Calculations on the reaction Zr* + 4 F* + Al(CH3)3(g) → Zr vacancy + ZrF3(CH3)(g) + AlF(CH3)2(g) at a top Zr atom (originally bonded to 6 F) on β-ZrF4(-111) (1.80 nm² cell) with r²SCAN+rVV10 (remark: this method missed its lab check on which materials etch) yield an energy of the overall reaction per atom removed of 2.96 eV.
With ωB97M-V//r²SCAN+rVV10, we obtain for the reaction Hf* + 4 F* + Hhfac(g) → Hf vacancy + HfF3(hfac)(g) + HF(g) at a top Hf atom (originally bonded to 6 F) on (100) surface of HfF₄ (surface area of 1.52 nm² per cell) (remark: r2SCAN+rVV10 missed its lab check on which materials etch) an energy of the overall reaction per atom removed of 3.51 eV.